First-principles data

Ti diffusion along the Σ5 (210)[001] symmetric tilt grain boundary in fcc Rh was studied in r2SCAN meta-GGA (remark: this method missed its lab check), where its migration energy of the Ti–vacancy pair on Rh sites along [001] equals 1.17 eV, its migration energy of the Ti–vacancy pair on Rh sites along [1-20] equals 1.46 eV, its barrier to titanium migration by an interstitial or interstitialcy mechanism along [001] equals 0.94 eV and its barrier to titanium migration by an interstitial or interstitialcy mechanism along [1-20] equals 1.25 eV.